Simulation summary

NbSbO5 [Cc], -2.4% biaxial strain in the (001) plane
functional: HSE06@PBE
computed band gap: 4.0 eV